{"formula": "Cl substituting for an inner S atom in freestanding single-layer TiS3", "xc": "rev-vdW-DF2", "lowest-energy charge state for a mid-gap Fermi level [e]": 1}
{"formula": "F adatom on a freestanding 2H-WTe2 monolayer", "xc": "dielectric-dependent range-separated hybrid r²SCAN", "lowest-energy charge state for a mid-gap Fermi level [e]": -1, "upper end of the range of stable charges [e]": 1, "stable charge state, min. [e]": -1}
{"formula": "adjacent Mn-on-W and O-on-Se substitution pair in suspended monolayer 2H-WSe2", "xc": "HSE06", "lowest-energy charge state for a mid-gap Fermi level [e]": 0.00, "upper end of the range of stable charges [e]": 0.00, "stable charge state, min. [e]": -1}
{"formula": "freestanding 2H-MoS2 (monolayer, 4% biaxial tensile strain) with one adsorbed F atom", "xc": "HSE06", "lowest-energy charge state for a mid-gap Fermi level [e]": 1, "upper end of the range of stable charges [e]": 1, "stable charge state, min. [e]": 0.00}
{"formula": "substitutional NO on the S site in freestanding single-layer 1T-HfS2", "xc": "HSE06", "lowest-energy charge state for a mid-gap Fermi level [e]": -1, "upper end of the range of stable charges [e]": 0.00, "stable charge state, min. [e]": -1}
{"formula": "Mg adatom on a freestanding 2H-MoSe2 monolayer", "xc": "dielectric-dependent range-separated hybrid r²SCAN", "lowest-energy charge state for a mid-gap Fermi level [e]": 1, "upper end of the range of stable charges [e]": 1, "stable charge state, min. [e]": 0.00}
{"formula": "single Ti-for-W substitution in a freestanding 2H-WS2 monolayer strained in plane to ε_xx = ε_yy = +2%", "xc": "dielectric-dependent range-separated hybrid r²SCAN", "remark": "a charge is only barely stable", "lowest-energy charge state for a mid-gap Fermi level [e]": -1, "upper end of the range of stable charges [e]": 1, "stable charge state, min. [e]": -2}
{"formula": "P substituting for O in free-standing monolayer BiOCl", "xc": "dielectric-dependent range-separated hybrid r²SCAN", "remark": "a further charge may be stable", "lowest-energy charge state for a mid-gap Fermi level [e]": 2, "upper end of the range of stable charges [e]": 2, "stable charge state, min. [e]": -2}